Calculated properties

compound, symmetry, system, theory, result
tetragonal Ac2O2Te, #139, "temperature: 300, carriers: holes, doping: 19", r2SCAN, AMSET input high-frequency relative permittivity 5.6; static dielectric constant used in AMSET 18.7; effective polar optical phonon energy 30 meV; longitudinal modulus used as AMSET input 109 GPa
tetragonal ZnCN2, #119, "temperature: 300, carriers: electrons, doping: 19", r2SCAN, AMSET input high-frequency relative permittivity 3.5; static dielectric constant used in AMSET 6.7; effective polar optical phonon energy 41 meV; longitudinal modulus used as AMSET input 115 GPa
rhombohedral TaSn2AlO6, #146, "temperature: 300, carriers: holes, doping: 19", r2SCAN, AMSET input high-frequency relative permittivity 4.6
orthorhombic Be2CuBS4, #31, "temperature: 300, carriers: holes, doping: 19", r2SCAN, AMSET input high-frequency relative permittivity 6.1; static dielectric constant used in AMSET 7.8; effective polar optical phonon energy 74 meV; longitudinal modulus used as AMSET input 200 GPa
monoclinic Be2ZnS3, #9, -, perturbation theory (r2SCAN), AMSET input high-frequency relative permittivity 5.1
SrHgO2, R-3m, "temperature: 300, bands: hse06, carriers: holes, doping: 19", perturbation theory (r2SCAN), AMSET input high-frequency relative permittivity 3.5
Mg2GeO4, Fd-3m, "temperature: 300, bands: hse06, carriers: electrons, doping: 19", perturbation theory (r2SCAN), AMSET input high-frequency relative permittivity 3.2
rhombohedral Mg2TeI2, #166, -, perturbation theory (r2SCAN), AMSET input high-frequency relative permittivity 5.0
CdTe, -, "temperature: 300, bands: hse06, carriers: electrons, doping: 19", perturbation theory (r2SCAN), AMSET input high-frequency relative permittivity 7.5
Ge2SbP3, Pnma, "temperature: 300, bands: hse06, carriers: holes, doping: 19", perturbation theory (r2SCAN), AMSET input high-frequency relative permittivity 9.7
rhombohedral ScZn2NaO4, #166, "temperature: 300, carriers: electrons, doping: 19", r2SCAN, AMSET input high-frequency relative permittivity 3.8; static dielectric constant used in AMSET 11.6; effective polar optical phonon energy 67 meV; longitudinal modulus used as AMSET input 205 GPa
ZnBe4S5, C2, -, perturbation theory (r2SCAN), AMSET input high-frequency relative permittivity 5.1